First-principles data

We ran DFT-PBE on a (001)-oriented film of Pb (t ≈ 7 Å, outermost Pb atoms replaced with Ge) (remark: doubtful) and found that its electronic DOS in a window of about ±0.2 eV centered on the Fermi energy is 0.434 states/eV per atom. We ran DFT-PBE on a neutral vacant H site (Vac_H) in rocksalt NaH (calculated in a cell of 32 atoms) and found that its total spin magnetic moment of the cell is 1 Bohr magnetons and its highest spin moment of any atom is 0.020 Bohr magnetons. When the (0001) surface of Ag [R-3m] (21.0 Å film) is calculated with revPBE (remark: doubtful: it includes the strain energy of another functional's geometry), the surface energy is 0.58 J m⁻². Experimentally, Ag (Fm-3m) has a mean surface energy of 1.1 J/m² (solid-vapour, at the melting point). When a two-dimensional (2D) nanosheet of MoS2 is calculated with DFT-r2SCAN, the electron affinity (EA) is 4.43 eV. When a two-dimensional (2D) nanosheet of Sb2Se3 is calculated with DFT-PBEsol, the cell parameter a is 3.970 Å, the lattice parameter b is 9.968 Å, the mean nearest-neighbour distance is 2.691 Å, the thickness between the outermost atoms is 6.008 Å and the average distance between Se and its 3 nearest neighbours is 2.805 Å. When ordered Mg3As0.5P1.5 [R-3m] is calculated with DFT-PBEsol, the electron effective mass is 0.29 m0. When Bi incorporated on the Te sublattice (Bi_Te) (3-fold site) in a sheet of Sb2SeTe2 (substituted fraction x = 1/14) is calculated with DFT-PBE (remark: doubtful), the electron work function is 4.61 eV. We ran DFT (LDA) on a sheet of CuScAsCl [R3m] (1 layer) (remark: doubtful) and found that its electron work function is 3.88 eV. We ran DFT (LDA) on ordered Al0.5In0.5B3N4 [Cm] and found that its computed Eg is 1.90 eV. We ran DFT-PBEsol on the (010) surface of Sr3Fe2O5 [Immm] (7.6 Å film) and found that its electron work function is 2.38 eV. We ran RPBE on alpha-Si3N4 [P31c] (remark: doubtful: it includes the strain energy of another functional's geometry) and found that its enthalpy of formation is -0.93 eV/atom. As measured, Si3N4 (P31c) has a formation enthalpy of -828.9 kJ/mol, or -1.227 eV/atom (α). When ordered HfTa0.5Nb0.5C2(110) [P4/mmm] (thickness t = 4.6 Å) is calculated with RPBE, the electron work function is 2.94 eV. We ran PET-OMAD-S (machine-learned potential) on Ta3Nb2VN6 [P321] and found that its GH is 164.3 GPa, its modulus of elasticity (Hill average) is 413.6 GPa, its C11 is 465.0 GPa, its C12 is 211.5 GPa, its C13 is 154.9 GPa and its C33 is 605.4 GPa. We ran PBE0@PBE on a neutral Al-on-Ga antisite (Al_Ga) (site 1 of 3) in ordered Ga0.6Al0.4P [Cm] (calculated in a cell of 30 atoms) and found that its computed largest spacing between adjacent energy levels near the Fermi level is 2.834 eV and its computed ε(lowest unoccupied) − ε(highest occupied) is 2.834 eV. When a two-dimensional (2D) nanosheet of InSbSeTe2 [R3m] (1-layer) is calculated with r²SCAN+rVV10 (remark: doubtful), the electron affinity (EA) is 4.36 eV. When a neutral vacancy (Vac_Rh) (site 2 of 2) in Rh [P63/mmc] (36 atoms per supercell, pure elements as reference) is calculated with MACE-MPA-0 (machine-learned potential), the energy of formation is 1.79 eV. We ran DFT-r2SCAN on a neutral Pt vacancy (next to 4 Ge, 4 Ni and 2 Si) in Pt2Ni2SiGe3 [Pm] (32-atom cell, from the pure elements) and found that its energy of formation is 1.78 eV. We ran DFT-PBEsol on a two-dimensional (2D) nanosheet of ordered PbSe0.125S0.875 and found that its ionization energy is 4.39 eV. When the (100) surface of LaIrSi3 [I4mm] (6.4 Å film) is calculated with DFT (LDA), the computed Eg is 0.00 eV. In experiments on bulk LaIrSi3 (I4mm), the band gap is 0 eV (a metal, no gap). We ran DFT-PBE on BaAl4(100) [I4/mmm] (thickness t = 13.7 Å) and found that its electron work function is 3.45 eV. We ran vdW-DF-C09 on the (001) surface of fcc Ir [Fm-3m] (15.3 Å film) and found that its electronic DOS in a window of about ±0.2 eV centered on the Fermi energy is 1.045 states/eV per atom. We ran DFT-PBEsol on Ti2SnO6 [C222] and found that its average distance between Sn and its 4 nearest neighbours is 1.937 Å. When Tl3Al3P3SbAs2 [P31m] is calculated with DFT-PBEsol, the enthalpy of formation is -0.07 eV/atom. We ran PBE+D3(BJ) on Cl incorporated on the S sublattice (Cl_S) (site 1 of 3) in ordered MoS1.5Se0.5 [P3m1] (substituted fraction x = 1/12) and found that its energy of substitution is 1.23 eV.